Q: What does collision-limit rate theory on ωB97M-V//ωB97X-D3(BJ) give for the gas-phase protolysis TaF5 + CH3SH → Ta(CH3S)F4 + HF (remark: this method missed its lab check on rates; no saddle was found, and the real rate may be far lower)?
A: The upper bound on log10(k_∞/cm³ molecule⁻¹ s⁻¹) at 100 °C is -19.3, the upper bound on log10(k_∞/cm³ molecule⁻¹ s⁻¹) at 200 °C is -17.3, the upper bound on log10(k_∞/cm³ molecule⁻¹ s⁻¹) at 300 °C is -16.0 and the upper bound on log10(k_∞/cm³ molecule⁻¹ s⁻¹) at 400 °C is -15.0.

Task: estimate the collision-limit rate theory on ωB97M-V//ωB97X-D3(BJ) result for the gas-phase protolysis Co(tmeda)Cl2 + (CH3)3CNH2 → Co((CH3)3CNH)(tmeda)Cl + HCl (tmeda: tetramethylethylenediamine) (remark: this method missed its lab check on rates; no saddle was found, and the real rate may be far lower).
Answer: upper bound on log10(k_∞/cm³ molecule⁻¹ s⁻¹) at 100 °C -29.2, upper bound on log10(k_∞/cm³ molecule⁻¹ s⁻¹) at 200 °C -25.4, upper bound on log10(k_∞/cm³ molecule⁻¹ s⁻¹) at 300 °C -22.9 and upper bound on log10(k_∞/cm³ molecule⁻¹ s⁻¹) at 400 °C -21.1

Task: estimate the collision-limit rate theory on r²SCAN-D4//ωB97X-D3(BJ) result for the gas-phase formation of Zr(CH3)3Cl and Al(CH3)2Cl from Zr(CH3)2Cl2 and Al(CH3)3 via ligand exchange (remark: not checked against measurements; no saddle was found, and the real rate may be far lower).
Answer: upper bound on log10(k_∞/cm³ molecule⁻¹ s⁻¹) at 100 °C -14.0, upper bound on log10(k_∞/cm³ molecule⁻¹ s⁻¹) at 200 °C -12.8, upper bound on log10(k_∞/cm³ molecule⁻¹ s⁻¹) at 300 °C -12.1 and upper bound on log10(k_∞/cm³ molecule⁻¹ s⁻¹) at 400 °C -11.5

Q: What does collision-limit rate theory on ωB97M-V//ωB97X-D3(BJ) give for the homogeneous gas-phase protolytic reaction between In(OH)2F and H2O producing In(OH)3 and HF (remark: this method missed its lab check on rates; no saddle was found, and the real rate may be far lower)?
A: The upper bound on log10(k_∞/cm³ molecule⁻¹ s⁻¹) at 100 °C is -14.2, the upper bound on log10(k_∞/cm³ molecule⁻¹ s⁻¹) at 200 °C is -13.2, the upper bound on log10(k_∞/cm³ molecule⁻¹ s⁻¹) at 300 °C is -12.6 and the upper bound on log10(k_∞/cm³ molecule⁻¹ s⁻¹) at 400 °C is -12.1.

Task: estimate the collision-limit rate theory on r²SCAN-D4//ωB97X-D3(BJ) result for the homogeneous gas-phase protolytic reaction between TaH3Br2 and H2 producing TaH4Br and HBr (remark: the same calculation in ωB97M-V missed its lab check on rates; no saddle was found, and the real rate may be far lower).
Answer: upper bound on log10(k_∞/cm³ molecule⁻¹ s⁻¹) at 100 °C -36.5, upper bound on log10(k_∞/cm³ molecule⁻¹ s⁻¹) at 200 °C -30.4, upper bound on log10(k_∞/cm³ molecule⁻¹ s⁻¹) at 300 °C -26.5 and upper bound on log10(k_∞/cm³ molecule⁻¹ s⁻¹) at 400 °C -23.7

Task: estimate the collision-limit rate theory on PBE0-D3(BJ)//ωB97X-D3(BJ) result for the gas-phase ligand exchange Co(Me-amd)2 + Zn(C2H5)2 → Co(Me-amd)(C2H5) + Zn(Me-amd)(C2H5) (Me-amd: N,N'-dimethylacetamidinate) (remark: not checked against measurements; no saddle was found, and the real rate may be far lower; a ground state's spin is unsure).
Answer: upper bound on log10(k_∞/cm³ molecule⁻¹ s⁻¹) at 100 °C -16.7, upper bound on log10(k_∞/cm³ molecule⁻¹ s⁻¹) at 200 °C -14.9, upper bound on log10(k_∞/cm³ molecule⁻¹ s⁻¹) at 300 °C -13.7 and upper bound on log10(k_∞/cm³ molecule⁻¹ s⁻¹) at 400 °C -12.9

Q: What does collision-limit rate theory on r²SCAN-D4//ωB97X-D3(BJ) give for the gas-phase protolysis InCl3 + (CH3)2NNH2 → In(CH3N(CH3)NH)Cl2 + HCl (remark: the same calculation in ωB97M-V missed its lab check on rates; no saddle was found, and the real rate may be far lower; the pair may be trapped as a complex)?
A: The upper bound on log10(k_∞/cm³ molecule⁻¹ s⁻¹) at 100 °C is -20.4, the upper bound on log10(k_∞/cm³ molecule⁻¹ s⁻¹) at 200 °C is -18.3, the upper bound on log10(k_∞/cm³ molecule⁻¹ s⁻¹) at 300 °C is -16.9 and the upper bound on log10(k_∞/cm³ molecule⁻¹ s⁻¹) at 400 °C is -15.9.

Task: estimate the collision-limit rate theory on ωB97M-V//ωB97X-D3(BJ) result for the homogeneous gas-phase protolytic reaction between MoH(O)2I and H2 producing MoH2(O)2 and HI (remark: this method missed its lab check on rates; no saddle was found, and the real rate may be far lower).
Answer: upper bound on log10(k_∞/cm³ molecule⁻¹ s⁻¹) at 100 °C -26.6, upper bound on log10(k_∞/cm³ molecule⁻¹ s⁻¹) at 200 °C -22.8, upper bound on log10(k_∞/cm³ molecule⁻¹ s⁻¹) at 300 °C -20.3 and upper bound on log10(k_∞/cm³ molecule⁻¹ s⁻¹) at 400 °C -18.6

Q: What does collision-limit rate theory on r²SCAN-D4//ωB97X-D3(BJ) give for the homogeneous gas-phase protolytic reaction between ScCl2I and HI producing ScClI2 and HCl (remark: the same calculation in ωB97M-V missed its lab check on rates; no saddle was found, and the real rate may be far lower)?
A: The upper bound on log10(k_∞/cm³ molecule⁻¹ s⁻¹) at 100 °C is -11.3, the upper bound on log10(k_∞/cm³ molecule⁻¹ s⁻¹) at 200 °C is -10.9, the upper bound on log10(k_∞/cm³ molecule⁻¹ s⁻¹) at 300 °C is -10.7 and the upper bound on log10(k_∞/cm³ molecule⁻¹ s⁻¹) at 400 °C is -10.5.

Q: What does collision-limit rate theory on PBE0-D3(BJ)//ωB97X-D3(BJ) give for the gas-phase abstraction SiH(N(CH3)2)3 + Br → SiH(N(CH2)(CH3))(N(CH3)2)2 + HBr (remark: no saddle was found, and the real rate may be far lower)?
A: The upper bound on log10(k_∞/cm³ molecule⁻¹ s⁻¹) at 100 °C is -9.6, the upper bound on log10(k_∞/cm³ molecule⁻¹ s⁻¹) at 200 °C is -9.5, the upper bound on log10(k_∞/cm³ molecule⁻¹ s⁻¹) at 300 °C is -9.5 and the upper bound on log10(k_∞/cm³ molecule⁻¹ s⁻¹) at 400 °C is -9.4.

Q: What does collision-limit rate theory on PBE0-D3(BJ)//ωB97X-D3(BJ) give for the gas-phase formation of Rh(CH3)(CO)2 and Ga(CH3)2Cl from RhCl(CO)2 and Ga(CH3)3 via ligand exchange (remark: not checked against measurements; no saddle was found, and the real rate may be far lower; the pair may be trapped as a complex)?
A: The upper bound on log10(k_∞/cm³ molecule⁻¹ s⁻¹) at 100 °C is -9.6, the upper bound on log10(k_∞/cm³ molecule⁻¹ s⁻¹) at 200 °C is -9.5, the upper bound on log10(k_∞/cm³ molecule⁻¹ s⁻¹) at 300 °C is -9.5 and the upper bound on log10(k_∞/cm³ molecule⁻¹ s⁻¹) at 400 °C is -9.5.

Q: What does collision-limit rate theory on r²SCAN-D4//ωB97X-D3(BJ) give for gas-phase protolytic ligand exchange between GaF3 and CH3CH(CH3)OH forming Ga(CH3CH(CH3)O)F2 and HF (remark: the same calculation in ωB97M-V missed its lab check on rates; no saddle was found, and the real rate may be far lower; the pair may be trapped as a complex)?
A: The upper bound on log10(k_∞/cm³ molecule⁻¹ s⁻¹) at 100 °C is -12.3, the upper bound on log10(k_∞/cm³ molecule⁻¹ s⁻¹) at 200 °C is -12.0, the upper bound on log10(k_∞/cm³ molecule⁻¹ s⁻¹) at 300 °C is -11.8 and the upper bound on log10(k_∞/cm³ molecule⁻¹ s⁻¹) at 400 °C is -11.6.

Task: estimate the collision-limit rate theory on PBE0-D3(BJ)//ωB97X-D3(BJ) result for the bimolecular gas-phase insertion step SiCl2 + Ta(CH3)3Cl2 → Ta(SiCl3)(CH3)3Cl (remark: the same calculation in ωB97M-V missed its lab check on rates; no saddle was found, and the real rate may be far lower; may be far slower at low pressure).
Answer: upper bound on log10(k_∞/cm³ molecule⁻¹ s⁻¹) at 100 °C -9.6, upper bound on log10(k_∞/cm³ molecule⁻¹ s⁻¹) at 200 °C -9.5, upper bound on log10(k_∞/cm³ molecule⁻¹ s⁻¹) at 300 °C -9.5 and upper bound on log10(k_∞/cm³ molecule⁻¹ s⁻¹) at 400 °C -9.5

Task: estimate the collision-limit rate theory on CCSD(T)//ωB97X-D3(BJ) result for the gas-phase formation of ZrH4 and SiH3Cl from ZrH3Cl and SiH4 via ligand exchange (remark: not checked against measurements; no saddle was found, and the real rate may be far lower).
Answer: upper bound on log10(k_∞/cm³ molecule⁻¹ s⁻¹) at 100 °C -29.7, upper bound on log10(k_∞/cm³ molecule⁻¹ s⁻¹) at 200 °C -25.4, upper bound on log10(k_∞/cm³ molecule⁻¹ s⁻¹) at 300 °C -22.6 and upper bound on log10(k_∞/cm³ molecule⁻¹ s⁻¹) at 400 °C -20.6

Q: What does collision-limit rate theory on PW6B95-D3(BJ)//ωB97X-D3(BJ) give for the gas-phase ligand exchange AlH(CH3CH(CH3)O)(CH3) + BH3 → AlH2(CH3CH(CH3)O) + BH2CH3 (remark: not checked against measurements; no saddle was found, and the real rate may be far lower; the pair may be trapped as a complex)?
A: The upper bound on log10(k_∞/cm³ molecule⁻¹ s⁻¹) at 100 °C is -9.2, the upper bound on log10(k_∞/cm³ molecule⁻¹ s⁻¹) at 200 °C is -9.2, the upper bound on log10(k_∞/cm³ molecule⁻¹ s⁻¹) at 300 °C is -9.1 and the upper bound on log10(k_∞/cm³ molecule⁻¹ s⁻¹) at 400 °C is -9.1.

Q: What does collision-limit rate theory on PW6B95-D3(BJ)//ωB97X-D3(BJ) give for the gas-phase ligand exchange ScHBr2 + BH3 → ScH2Br + BH2Br (remark: not checked against measurements; no saddle was found, and the real rate may be far lower; the pair may be trapped as a complex)?
A: The upper bound on log10(k_∞/cm³ molecule⁻¹ s⁻¹) at 100 °C is -28.3, the upper bound on log10(k_∞/cm³ molecule⁻¹ s⁻¹) at 200 °C is -24.0, the upper bound on log10(k_∞/cm³ molecule⁻¹ s⁻¹) at 300 °C is -21.3 and the upper bound on log10(k_∞/cm³ molecule⁻¹ s⁻¹) at 400 °C is -19.3.

Task: estimate the collision-limit rate theory on ωB97M-V//ωB97X-D3(BJ) result for the homogeneous gas-phase protolytic reaction between ScBr2F and HF producing ScBrF2 and HBr (remark: this method missed its lab check on rates; no saddle was found, and the real rate may be far lower).
Answer: upper bound on log10(k_∞/cm³ molecule⁻¹ s⁻¹) at 100 °C -9.3, upper bound on log10(k_∞/cm³ molecule⁻¹ s⁻¹) at 200 °C -9.2, upper bound on log10(k_∞/cm³ molecule⁻¹ s⁻¹) at 300 °C -9.2 and upper bound on log10(k_∞/cm³ molecule⁻¹ s⁻¹) at 400 °C -9.2

Q: What does collision-limit rate theory on r²SCAN-D4//ωB97X-D3(BJ) give for the gas-phase protolysis RhCl(PF3)2 + (CH3)3CNH2 → Rh((CH3)3CNH)(PF3)2 + HCl (remark: the same calculation in ωB97M-V missed its lab check on rates; no saddle was found, and the real rate may be far lower; the pair may be trapped as a complex)?
A: The upper bound on log10(k_∞/cm³ molecule⁻¹ s⁻¹) at 100 °C is -19.0, the upper bound on log10(k_∞/cm³ molecule⁻¹ s⁻¹) at 200 °C is -17.4, the upper bound on log10(k_∞/cm³ molecule⁻¹ s⁻¹) at 300 °C is -16.3 and the upper bound on log10(k_∞/cm³ molecule⁻¹ s⁻¹) at 400 °C is -15.5.

Q: What does collision-limit rate theory on r²SCAN-D4//ωB97X-D3(BJ) give for the gas-phase formation of TiH4 and BH2F from TiH3F and BH3 via ligand exchange (remark: not checked against measurements; no saddle was found, and the real rate may be far lower; the pair may be trapped as a complex)?
A: The upper bound on log10(k_∞/cm³ molecule⁻¹ s⁻¹) at 100 °C is -23.9, the upper bound on log10(k_∞/cm³ molecule⁻¹ s⁻¹) at 200 °C is -20.8, the upper bound on log10(k_∞/cm³ molecule⁻¹ s⁻¹) at 300 °C is -18.7 and the upper bound on log10(k_∞/cm³ molecule⁻¹ s⁻¹) at 400 °C is -17.3.

Task: estimate the collision-limit rate theory on PW6B95-D3(BJ)//ωB97X-D3(BJ) result for the gas-phase ligand exchange YCl3 + AlH(CH3)2 → YHCl2 + Al(CH3)2Cl (remark: not checked against measurements; no saddle was found, and the real rate may be far lower; the pair may be trapped as a complex).
Answer: upper bound on log10(k_∞/cm³ molecule⁻¹ s⁻¹) at 100 °C -17.3, upper bound on log10(k_∞/cm³ molecule⁻¹ s⁻¹) at 200 °C -15.4, upper bound on log10(k_∞/cm³ molecule⁻¹ s⁻¹) at 300 °C -14.2 and upper bound on log10(k_∞/cm³ molecule⁻¹ s⁻¹) at 400 °C -13.3

Q: What does collision-limit rate theory on PW6B95-D3(BJ)//ωB97X-D3(BJ) give for the gas-phase ligand exchange Ir(EtCp)(cod) + AlCl3 → Ir(cod)Cl + Al(EtCp)Cl2 (cod: 1,5-cyclooctadiene) (remark: not checked against measurements; no saddle was found, and the real rate may be far lower; one step's saddle wasn't found in DFT)?
A: The upper bound on log10(k_∞/cm³ molecule⁻¹ s⁻¹) at 100 °C is -27.6, the upper bound on log10(k_∞/cm³ molecule⁻¹ s⁻¹) at 200 °C is -23.4, the upper bound on log10(k_∞/cm³ molecule⁻¹ s⁻¹) at 300 °C is -20.7 and the upper bound on log10(k_∞/cm³ molecule⁻¹ s⁻¹) at 400 °C is -18.7.

Q: What does collision-limit rate theory on PW6B95-D3(BJ)//ωB97X-D3(BJ) give for the gas-phase ligand exchange Zn(C2H5)2 + Al(N(CH3)2)3 → Zn(N(CH3)2)(C2H5) + Al(N(CH3)2)2(C2H5) (remark: not checked against measurements; no saddle was found, and the real rate may be far lower; the pair may be trapped as a complex)?
A: The upper bound on log10(k_∞/cm³ molecule⁻¹ s⁻¹) at 100 °C is -15.3, the upper bound on log10(k_∞/cm³ molecule⁻¹ s⁻¹) at 200 °C is -13.7, the upper bound on log10(k_∞/cm³ molecule⁻¹ s⁻¹) at 300 °C is -12.8 and the upper bound on log10(k_∞/cm³ molecule⁻¹ s⁻¹) at 400 °C is -12.1.